Calculated properties

wurtzite aluminum nitride [P63mc], pair made of a substitutional beryllium impurity at the aluminum site and a substitutional carbon impurity at the nitrogen site (BeAl–CN) by DFT-HSE06 (remark: Be_Al–C_N(+6) can rearrange into a lower defect; Be_Al–C_N(+6) may not be converged) -> total magnetization for charge state q = +6 0 μB
(11-1)-oriented monoclinic ytterbium tantalate surface [P2/c], O-terminated, with 2 O beneath, from the bulk band edges by DFT-r2SCAN -> ionisation energy 7.28 eV